amorphous InGaZnO4 quenched at 3 K/ps, Ga atom (neighbours O at 1.81, 1.83 and 1.92 Å; H at 1.65 Å; nearest metal Zn at 3.06 Å; 1.65 Å from the defect) at an O vacancy holding two H (charge +2; as one H on metal and a hydroxyl; the missing O was bonded to 1 In, 1 Ga and 2 Zn; nearest metals Ga at 1.9 Å, Zn at 2.1 Å, Zn at 2.5 Å, In at 2.6 Å and Ga at 3.5 Å) | r²SCAN (remark: such values missed their lab check; a learned potential made the glass; includes a lasting rearrangement of the glass) | ⁷¹Ga quadrupolar coupling constant C_Q: -14.1 MHz | η_Q: 0.23